Relaxed structures from a DFT study of Ga at the coincidence interface of Mo(110) with O-terminated α-quartz SiO2(0001)

They can include metastable forms and reference structures, such as a clean host or a free molecule. Learned potentials proposed many of the starting structures, and made any amorphous part.

A slab (GaMo101O72Si30, net moment 3.5 μB), relaxed in r2SCAN with the first 35 atoms held:
204
Lattice="-5.4572 7.7176 0 -11.8239 -5.1451 0 0 0 35.64" pbc="T T F"
Si -12.531 -2.792 15.338
Si -7.523 -2.19 15.453
Si -14.877 1.474 15.468
Si -10.098 1.715 15.466
Si -5.642 1.717 15.479
Si -8.305 5.784 15.452
O -11.284 -2.181 16.149
O -13.486 1.748 16.289
O -7.02 1.66 16.337
O -9.639 5.588 16.342
O -8.462 -3.113 16.423
O -1.855 1.932 16.425
O -6.837 -1.115 16.478
O -10.925 0.724 16.47
O -9.459 2.805 16.505
O -16.039 1.476 16.639
O -4.506 1.902 16.625
O -7.241 6.363 16.605
Mo -7.851 2.904 17.947
Mo -13.236 3.101 17.922
Mo -7.103 0.399 17.982
Mo -1.542 0.508 18.017
Mo -12.432 0.595 17.952
Mo -11.426 -2.147 18.101
Mo -5.852 -2.061 18.081
Mo -5.995 5.548 18.121
Mo -8.857 -2.112 18.238
Mo -9.684 0.322 18.194
Mo -16.141 3.01 18.227
Mo -5.123 3.145 18.238
Mo -2.332 3.076 18.17
Mo -10.656 3.222 18.189
Mo -8.697 5.745 18.187
Mo -15.092 0.411 18.263
Mo -4.177 0.569 18.258
O -3.882 0.288 6.491
O -6.86 4.262 6.543
O -13.825 -0.543 6.609
O -9.395 -0.779 6.689
O -11.233 -4.003 6.812
O -12.017 2.92 6.926
O -3.332 3.768 7.002
O -8.006 1.278 7.313
O -9.921 -3.287 7.415
O -9.956 5.661 7.542
O -5.909 -2.203 7.77
Si -3.973 -0.497 7.883
Si -8.971 0.09 7.99
O -8.261 2.533 7.991
Si -6.903 3.518 7.964
Si -13.981 -1.155 8.092
Si -11.823 3.934 8.134
Si -10.669 -4.451 8.261
O -5.565 2.692 8.344
O -13.078 -2.352 8.647
O -2.562 -0.822 8.643
O -15.463 1.846 8.55
O -10.204 0.74 8.817
O -4.869 0.253 9.016
O -13.184 4.335 8.969
O -8.11 -0.748 9.069
O -10.796 3.301 9.226
O -7.204 4.452 9.262
O -14.235 -0.261 9.406
O -11.475 -4.097 9.622
Si -5.309 1.691 9.577
Si -7.911 5.782 9.81
Si -7.826 -2.078 9.919
Si -15.127 0.992 9.877
Si -10.45 1.89 9.914
Si -12.44 -2.864 10.033
O -9.357 5.407 10.409
O -6.646 1.541 10.451
O -4.2 2.336 10.569
O -4.633 5.592 10.608
O -6.487 -1.936 10.8
O -11.579 -1.732 10.812
O -11.698 1.45 10.847
O -14.294 1.871 10.946
O -9.186 2.04 10.909
O -9.029 -2.298 10.966
O -1.727 1.795 11.096
O -7.073 6.387 11.057
Si -5.057 -2.095 11.481
Si -7.754 1.781 11.565
Si -3.107 2.33 11.738
Si -5.654 6.104 11.743
Si -10.323 -1.902 11.811
Si -12.939 1.745 11.808
O -4.792 -0.738 12.313
O -16.899 2.288 12.413
O -2.978 3.82 12.371
O -7.728 0.452 12.499
O -7.437 3.044 12.527
O -10.475 4.392 12.548
O -12.763 3.137 12.631
O -10.126 -0.533 12.662
O -10.537 -3.059 12.906
O -13.062 0.551 12.897
O -3.475 1.389 12.997
O -5.82 5.051 12.958
Si -13.953 -0.614 13.542
Si -8.799 -0.182 13.513
Si -4.158 0.046 13.539
Si -11.52 3.651 13.521
Si -10.944 -4.45 13.559
Si -6.673 3.889 13.648
O -8.303 -1.534 14.226
O -13.036 -1.718 14.263
O -3.034 -0.809 14.323
O -10.911 2.356 14.257
O -15.162 2.642 14.402
O -5.639 2.991 14.503
O -12.145 -4.182 14.612
O -5.334 0.403 14.608
O -14.885 0.047 14.71
O -8.981 0.841 14.737
O -7.735 4.463 14.744
O -11.863 4.624 14.756
Mo -11.513 1.797 20.227
Mo -8.725 1.764 20.246
Mo -12.398 -3.367 20.339
Mo -9.654 -3.391 20.312
Mo -13.249 -0.81 20.317
Mo -10.594 -0.781 20.331
Mo -7.817 -0.83 20.333
Mo -5.133 -0.787 20.291
Mo -14.176 1.76 20.282
Mo -6.05 1.795 20.289
Mo -3.266 1.77 20.311
Mo -9.642 4.335 20.303
Mo -12.405 4.379 20.338
Mo -6.948 4.354 20.296
Mo -4.183 4.353 20.349
Mo -5.145 6.932 20.294
Mo -2.356 -0.798 20.371
Mo -8.756 -2.072 22.547
Mo -6.01 -2.096 22.54
Mo -15.112 0.493 22.541
Mo -12.377 0.493 22.546
Mo -9.669 0.5 22.516
Mo -6.934 0.484 22.541
Mo -5.113 3.05 22.55
Mo -13.284 3.058 22.536
Mo -10.553 3.053 22.525
Mo -7.842 3.058 22.536
Mo -8.757 5.636 22.542
Mo -11.468 -2.1 22.564
Mo -4.209 0.489 22.556
Mo -1.475 0.486 22.552
Mo -16.014 3.052 22.553
Mo -2.378 3.069 22.561
Mo -6.015 5.62 22.564
Mo -12.382 -3.37 24.764
Mo -9.647 -3.378 24.779
Mo -13.297 -0.799 24.765
Mo -10.56 -0.797 24.78
Mo -7.84 -0.796 24.765
Mo -5.106 -0.799 24.778
Mo -2.381 -0.798 24.784
Mo -14.206 1.772 24.782
Mo -11.472 1.769 24.767
Mo -8.75 1.773 24.77
Mo -6.023 1.78 24.771
Mo -3.293 1.772 24.779
Mo -12.384 4.342 24.76
Mo -9.654 4.346 24.775
Mo -4.193 4.343 24.792
Mo -6.933 4.352 24.768
Mo -5.104 6.92 24.773
Mo -11.473 -2.074 26.985
Mo -8.736 -2.095 27.016
Mo -6.016 -2.081 27.014
Mo -15.112 0.486 27.002
Mo -12.39 0.494 27.011
Mo -9.666 0.479 27.021
Mo -6.932 0.486 27.018
Mo -4.21 0.497 27.018
Mo -1.473 0.477 26.99
Mo -2.355 3.043 27.038
Mo -16.046 3.077 27.036
Mo -13.284 3.055 27.012
Mo -10.567 3.067 27.016
Mo -7.837 3.053 27.017
Mo -5.117 3.067 27.01
Mo -8.737 5.639 27.026
Mo -6.011 5.627 27.015
Mo -9.606 -3.378 29.117
Mo -10.616 -0.857 29.128
Mo -13.337 -0.757 29.124
Mo -7.826 -0.794 29.133
Mo -5.123 -0.805 29.135
Mo -2.33 -0.735 29.128
Mo -8.768 1.744 29.137
Mo -14.176 1.769 29.145
Mo -11.481 1.787 29.142
Mo -6.038 1.778 29.148
Mo -3.34 1.789 29.122
Mo -12.364 4.341 29.148
Mo -6.919 4.331 29.147
Mo -9.635 4.378 29.134
Mo -4.224 4.354 29.147
Mo -5.064 6.88 29.124
Ga -12.384 -3.37 29.351
